## Ga19Sn5IrO40 (space group Cm)
r2SCANh results
theoretical SOC-corrected band gap: 1.56 eV
crystallographic density D$_{x}$: 6.11 g/cm3
formation energy ΔE$_{cp}$ relative to the most competing phases: 17 meV/atom